According to DFT-HSE06, a Si atom (bonded to 1 H at 1.47 Å and 3 Si at 2.32 to 2.33 Å; bonded to the added H; 2.1 Å into the Si from the interface) at a Si vacancy with added 4 H (charge 0; 3.4 Å into the Si from the interface) in a stack of SiO2 on Si(001) (model 3) (remark: one small model of the interface) has an IAO partial charge on Si in the ground state of 0.00 e.

According to DFT-HSE06, a Si atom (bonded to 3 C at 1.89 to 1.95 Å and 1 Si at 2.46 Å; 1.8 Å from the defect's centre; 6.7 Å into the 4H-SiC from the interface) at a C vacancy (charge -2; 6.9 Å into the 4H-SiC from the interface) in a stack of SiO2 on (11-20) 4H-SiC (remark: one small model of the interface) has an IAO partial charge on Si in the ground state of 0.63 e.